Calculated properties

| formula | symmetry | case | theory | WF [eV] | expt. |
|---|---|---|---|---|---|
| epsilon1-copper germanide | - | (001) face | r²SCAN | 4.63 | Cu3Ge (Pmmn): work function = 4.47 eV (epitaxial film on sapphire, average value, Kelvin probe force microscopy) |
| ScTi2B6 | R-3m | (10-11) face | r²SCAN | 3.39 | - |
| Sc2CoNi | Fm-3m | (221) face | r2SCAN+rVV10 | 3.50 | - |
| CoNiSi4 | P4/mmm | (101) face, without spin polarization | PBEsol | 4.90 | - |
| ZnIn | P63/mmc | (11-22) face | r2SCAN+rVV10 | 4.11 | - |
| CrTc2C2 | P63/mmc | (10-10) face, without spin polarization | r²SCAN | 4.82 | - |
| Mo2Pt | Cmcm | (311) face | r²SCAN | 4.61 | - |
| Fe2Rh | I4/mmm | (213) face | r²SCAN | 4.23 | - |